crystal & space group & system & theory & remark & result \\
\hline
low-density amorphous structure of InGaZnO$_4$ at 4.75 grams per cubic centimetre & - & Ga atom (bonded to 4 O; 3.21 Å from the defect) at interstitial H (charge +1; as a hydroxyl; nearest metals In at 2.5 Å, In at 2.6 Å, In at 2.7 Å, Zn at 2.9 Å and Ga at 3.2 Å) & DFT-r2SCAN & not checked against measurements; a learned potential made the glass; without the cell's charged background, about 0.2 eV higher per unit of positive charge; with the core hole its sign may differ & Ga 1s binding energy shift without final-state effects, relative to the Ga average in the defect-free film 0.15 eV; initial-state Ga 1s core-level binding energy shift relative to the same atom in the defect-free structure 0.15 eV \\
a free-standing (111) film of 8 cation layers cut from non-polar orthorhombic (Pbcn) HfO2 & - & indexed on a 4.9 × 5.7 × 5.2 Å cell, bare & r2SCAN+rVV10 & the same calculation in HSE06 missed its lab check; the k-mesh can miss a band edge & E$_{vac}$ − E$_{VBM}$(bulk) averaged over both surfaces 7.89 eV \\
bare Ir(111) & - & C atom (bonded to 3 H and N; one of 10 alike) of intact adsorbed Ta(NMe2)5, coverage 0.98 per nm² & RPBE ΔSCF on r2SCAN+rVV10 geometries & not checked against measurements; partly dissociated, with a bond stretched by over 18%; the hole is probably overscreened in this small cell; a charge-transfer final state, so the main line may lie higher & C 1s BE shift (adsorbate-free surface WF added, ref. C bonded to 3 H and N in PDMAT gas) 0.47 eV \\
gas-phase reaction Al(NEtMe)3 + H2S → Al(NEtMe)2(SH) + HNEtMe & - & - & ωB97M(2)//PBE0-D3(BJ) & not checked against measurements; the reactants first form a complex; the barrier from the reactants' complex may be much higher & single-step enthalpy of the transition state relative to separated reactants at 298 K -10.2 kJ/mol \\
C16 Zr2Ni & I4/mcm & r2SCAN structure & r2SCAN + Boltzmann transport with a constant mean free path & this method missed its lab check; the mean Hall coefficient's sign depends on the scattering that is assumed; the bands' parts of the mean Hall coefficient nearly cancel, so unequal scattering could change even its sign & ordinary Hall coefficient R$_0$ at 295 K in a weak field parallel to a (negative for electron-like carriers) 1.15 ×10⁻¹⁰ m³/C; ordinary weak-field Hall coefficient at 295 K with the field along the c axis (negative for electron-like carriers) -1.17 ×10⁻¹⁰ m³/C; orientationally averaged weak-field ordinary Hall coefficient at 295 K 0.377 ×10⁻¹⁰ m³/C \\
amorphous Ga-Zn mixed oxide with a molar Ga-to-Zn ratio of 5:1 & - & Ga atom (bonded to 4 O; 3.25 Å from the defect) at an O vacancy (charge +2; the missing O was bonded to 3 Ga and 1 Zn; nearest metals Ga at 2.1 Å, Ga at 2.3 Å, Ga at 2.8 Å, Zn at 2.9 Å and Ga at 3.1 Å) & HSE06 on r2SCAN geometries & such values missed their lab check; a learned potential made the glass; includes a lasting rearrangement of the glass; the sign means little, as η is near 1 & ⁷¹Ga quadrupole coupling constant (C_Q) -23.3 MHz \\
Ga$_{13}$Nb$_5$ & Cmmm, no. 65 & r2SCAN structure, axes c < a < b & r2SCAN+SOC & - & specific Sharvin conductance, (111) plane 0.283 ×10¹⁵ S/m² \\
diamond cubic Si & Fd-3m & Ga on Si's site next to interstitial Fe, charge 0, spin 3/2, about C3v symmetry, nucleus: Si with 4 Si at 2.34 to 2.36 Å, 4.79 Å from the atom with the most spin, mean of 3 alike & r2SCAN on HSE06 geometries & - & integrated spin magnetization in the atom's Voronoi volume 0.005 electrons \\
hydrogen-terminated germanium (111) with one Ge-H bond per top-layer atom & - & etch step (*Ge)3GeF + HF(g) + HF(g) → (*Ge)2GeF2 + *GeH + HF(g) (HF breaking the Ge-Ge back bond, with a second HF as the proton's relay), 1.25 nm² cell & r2SCAN+rVV10 & its k-points omit Γ, so the gap may be too wide & position of the slab's highest filled level prior to reaction, with the vacuum level set to zero -4.99 eV; E$_{LUMO}$ (slab, before reaction, vs. vacuum) -3.50 eV; vacuum-aligned highest occupied level of the product slab, free of gaseous products -5.20 eV \\
H-terminated Ge(001)-(2×1) & - & reaction SiHSiH3(g) + H* → SiH2(SiH3)* (insertion in a surface bond) at a surface Sn atom next to Ge, 2.56 nm² cell & RPBE//r2SCAN+rVV10 & not checked against measurements; a structure isn't fully relaxed & E(product) − E(separated reactants) -2.62 eV \\
amorphous multicomponent oxide with In, Ga and Zn cations in a mole ratio of 5:1:3 & - & O atom (bonded to 3 In and 1 Zn; 3.59 Å from the defect) at an O vacancy (charge +2; the missing O was bonded to 3 In and 1 Zn; nearest metals In at 2.3 Å, In at 2.3 Å, Zn at 2.6 Å, In at 2.6 Å and In at 3.7 Å) & DFT-r2SCAN & such values missed their lab check; a learned potential made the glass & C_Q(¹⁷O) -2.65 MHz; quadrupolar asymmetry parameter η$_Q$ 0.85 \\
AlHCl_ads → AlH_ads + Cl_ads on aluminum-terminated RuAl(100) & - & - & harmonic transition-state theory on r2SCAN+rVV10//rev-vdW-DF2 & the same calculation in rev-vdW-DF2 missed its lab check on barriers & log10 k$_{fwd}$ (s⁻¹) at 200 °C 6.5; log10 k$_{fwd}$ (s⁻¹) at 300 °C 7.6; log10 k$_{fwd}$ (s⁻¹) at 400 °C 8.3; 300 °C reverse rate constant per site at unit coverages, log10(k/s⁻¹) 9.4 \\